We ran HSE06 on the P21/c monoclinic phase of ZrO2 with Ge dopants on 6.25% of cation sites and Ti co-dopants on 6.25% (stress-free, one quasi-random Zr28Ge2Ti2O64 cell) and found that its tr(ε^S)/3 (static, relative) is 22.2, its minimum principal value of the static relative permittivity tensor at fixed strain is 18.3, its middle principal static relative permittivity at fixed strain is 23.9 and its ε_max^S (static, largest principal value) is 24.4. When yttrium and silicon co-doped monoclinic ZrO2 (P21/c) on 12.5% and 6.25% of cation sites respectively, with 3.12% of O sites vacant for charge compensation (stress-free, one quasi-random Zr26Y4Si2O62 cell) is calculated with HSE06 (remark: the monoclinic phase is strongly distorted), the tr(ε^S)/3 (static, relative) is 18.0, the minimum principal value of the static relative permittivity tensor at fixed strain is 16.0, the middle principal static relative permittivity at fixed strain is 17.9 and the ε_max^S (static, largest principal value) is 20.2. When tetragonal (P42/nmc) Hf0.5Zr0.5O2 with Pr on 6.25% of the cation sites and compensating vacancies on 1.56% of the O sites (stress-free, one quasi-random Hf15Zr15Pr2O63 cell) is calculated with r2SCAN+rVV10 (remark: this method missed its lab check; the tetragonal cell is distorted, and is tetragonal only on average), the tr(ε^S)/3 (static, relative) is 53.0, the minimum principal value of the static relative permittivity tensor at fixed strain is 21.8, the middle principal static relative permittivity at fixed strain is 48.7 and the ε_max^S (static, largest principal value) is 88.6. When Y-doped m-HfO2 (P21/c, 12.5% cation substitution, charge-compensating vacancies at 3.12% of O sites, dopants sequentially filling neighboring cation planes normal to the polar-phase b axis) (stress-free, Hf28Y4O62 cell) is calculated with r2SCAN, the tr(ε^S)/3 (static, relative) is 17.5, the minimum principal value of the static relative permittivity tensor at fixed strain is 15.1, the middle principal static relative permittivity at fixed strain is 18.4 and the ε_max^S (static, largest principal value) is 18.9. We ran r2SCAN on monoclinic (P21/c) HfO2 with Pr on 18.8% of the cation sites and compensating vacancies on 4.69% of the O sites (stress-free, one quasi-random Hf26Pr6O61 cell) and found that its tr(ε^S)/3 (static, relative) is 18.9, its minimum principal value of the static relative permittivity tensor at fixed strain is 16.6, its middle principal static relative permittivity at fixed strain is 19.0 and its ε_max^S (static, largest principal value) is 21.0. We ran PBEsol on polar orthorhombic (Pca21) HfO2 with Eu on 18.8% of the cation sites and compensating vacancies on 4.69% of the O sites (stress-free, one quasi-random Hf26Eu6O61 cell) (remark: the polar phase is strongly distorted; a more distorted form of the stress-free polar phase is lower) and found that its tr(ε^S)/3 (static, relative) is 26.0, its ε_a at fixed strain (static, long axis) is 23.1, its static dielectric tensor component ε_22 at constant strain is 24.8 and its static dielectric constant along the polar c axis at fixed strain is 30.0. When monoclinic (P21/c) HfO2 with Ca on 6.25% of the cation sites and W on 6.25% of the cation sites (stress-free, one quasi-random Hf28Ca2W2O64 cell) is calculated with r2SCAN+rVV10, the tr(ε^S)/3 (static, relative) is 18.5, the minimum principal value of the static relative permittivity tensor at fixed strain is 15.1, the middle principal static relative permittivity at fixed strain is 19.7 and the ε_max^S (static, largest principal value) is 20.9. When Ge/Ce co-doped tetragonal Hf0.5Zr0.5O2 (P42/nmc) with 3.12% Ge and 3.12% Ce on the cation sites (stress-free, one quasi-random Hf15Zr15GeCeO64 cell) is calculated with r2SCAN (remark: the same calculation in r2SCAN+rVV10 missed its lab check; functionals disagree widely), the tr(ε^S)/3 (static, relative) is 68.3, the minimum principal value of the static relative permittivity tensor at fixed strain is 19.2, the middle principal static relative permittivity at fixed strain is 86.4 and the ε_max^S (static, largest principal value) is 99.3. We ran HSE06 on the P21/c monoclinic phase of Hf0.5Zr0.5O2 with Sr dopants on 3.12% of cation sites and W co-dopants on 3.12% (stress-free, one quasi-random Hf15Zr15SrWO64 cell) and found that its tr(ε^S)/3 (static, relative) is 19.1, its minimum principal value of the static relative permittivity tensor at fixed strain is 15.8, its middle principal static relative permittivity at fixed strain is 19.8 and its ε_max^S (static, largest principal value) is 21.7. We ran LDA on the P21/c monoclinic phase of HfO2 with La dopants on 6.25% of cation sites and V co-dopants on 6.25% (stress-free, one quasi-random Hf28La2V2O64 cell) and found that its tr(ε^S)/3 (static, relative) is 20.9, its minimum principal value of the static relative permittivity tensor at fixed strain is 16.3, its middle principal static relative permittivity at fixed strain is 22.1 and its ε_max^S (static, largest principal value) is 24.2. When the P21/c monoclinic phase of Hf0.5Zr0.5O2 with Y dopants on 9.38% of cation sites and V co-dopants on 9.38% (stress-free, one quasi-random Hf13Zr13Y3V3O64 cell) is calculated with LDA, the tr(ε^S)/3 (static, relative) is 22.7, the minimum principal value of the static relative permittivity tensor at fixed strain is 18.2, the middle principal static relative permittivity at fixed strain is 24.5 and the ε_max^S (static, largest principal value) is 25.5. We ran LDA on the P21/c monoclinic phase of Hf0.5Zr0.5O2 with Ti dopants occupying 12.5% of cation sites (clamped to the polar phase's (111) plane at -2% biaxial strain, in its own lowest orientation, one quasi-random Hf14Zr14Ti4O64 cell) (remark: not checked against measurements; the monoclinic phase is strongly distorted) and found that its tr(ε^S)/3 (static, relative) is 25.5, its static permittivity normal to the film at fixed strain, with its long axis at about 55° to the film's normal, its twofold axis at about 55° to the film's normal and the normal within its acute angle is 24.7, its mean high-frequency relative permittivity is 5.39, its minimum principal value of the static relative permittivity tensor at fixed strain is 16.8, its middle principal static relative permittivity at fixed strain is 23.7 and its ε_max^S (static, largest principal value) is 36.0.